{"compound": "Sc₈Si₃C₃", "space_group": "C2, #5", "method": "DFT-LDA", "remark": "doubtful: it includes the strain energy of another functional's geometry", "energy of mixing ΔE_mix (reference states: Sc₄C₃ and Sc₄Si₃, both in space group I-43d) [meV/atom]": 140.6}